HSE06 gives Si hopping along Si⁰-Si³⁺-O at a Si(110)/SiO2 interface, model G (entry 7: Si-Si 2.42 Å, Si-O-Si 128°) at -3.0% strain a formation energy relative to the atom in crystalline Si of 3.13 eV, an energy change in the hop of 0.02 eV and a migration barrier of 1.68 eV. HSE06 gives an atom of oxygen migrating along Si(0)–Si(II)–O at the model B (001) Si–SiO₂ interface (entry 20, 2.36 Å Si–Si bond, 142° Si–O–Si angle) a formation energy relative to the atom in crystalline Si of -1.17 eV. PET-MAD (a learned potential, repeats: 2x2x1) predicts that the hop of one sulfur atom along the Si¹⁺–O–Si⁴⁺ linkage at the interface of (110)-oriented silicon with SiO₂ (model C, crossing path 10, Si–O–Si angle of 135°) has a formation energy relative to the atom in crystalline Si of 1.53 eV. HSE06 (CP2K, on relaxed structures, arrangements: 3) predicts that As hopping along Si³⁺-O-Si³⁺ at a rough Si(001)/SiO2 interface (across 21: Si-O-Si 146°) has a formation energy relative to the atom in crystalline Si of 4.18 eV. HSE06 (VASP, on a learned potential's structure) predicts that N hopping in a-SiO₂ (path C–O–Si⁴⁺, C replacing Si⁴⁺, model A, across 12, θ(Si–O–Si) = 129°) has a formation energy relative to the atom in crystalline Si of 0.7 eV. HSE06 gives Ge hopping along Si⁴⁺-O-Si⁴⁺ in amorphous SiO2 with an oxygen vacancy (across 28: Si-O-Si 136°) a formation energy relative to the atom in crystalline Si of 4.63 eV, an energy change in the hop of 0.450 eV and a migration barrier of 0.76 eV. HSE06 predicts that the interfacial F hop along Si(III)-O-Si(III) in Si(110)/SiO₂ (model D, site 13, bridge angle 137°) has a formation energy relative to the atom in crystalline Si of -2.17 eV, an energy change in the hop of 0.280 eV and a migration barrier of 2.98 eV. r2SCAN (VASP, relaxed, force limit: 0.01) gives the O-to-O hop of magnesium past substitutional Sn on the Si⁴⁺ site in model B of the Si(110)–SiO₂ interface (Si–O–Si bond angles 138° and 142° around site 20) a formation energy relative to the atom in crystalline Si of -6.07 eV. r2SCAN (VASP, on a learned potential's structure) predicts that the Si²⁺–O–Si³⁺ migration path of P across bridge 30 (Si–O–Si = 151°) at the model A Si(110)–SiO₂ interface has a formation energy relative to the atom in crystalline Si of 4.24 eV. HSE06 gives the boron atom moving along the Se–Si⁴⁺–O linkage, with selenium in place of one oxygen atom, at the interface between Si(111) and SiO₂ (around site 27 of model B, Si–O–Si bond angles of 142° and 136°) a formation energy relative to the atom in crystalline Si of 1.02 eV. r2SCAN (VASP, relaxed, mesh: 4) gives H diffusion along Si¹⁺–O–Si⁴⁺ at the Si(110)/SiO₂ interface (model D, crossing 16, Si–O–Si angle 140°) a formation energy relative to the atom in crystalline Si of -0.09 eV. HSE06 (CP2K, on relaxed structures, auxiliary basis: admm-tz2p) gives the platinum diffusion step along Si(2+)-O-Si(4+) at the SiO₂-on-Si(110) interface with +0.5% applied strain (model D, across 30, Si-O-Si angle 163 degrees) a formation energy relative to the atom in crystalline Si of 2.18 eV.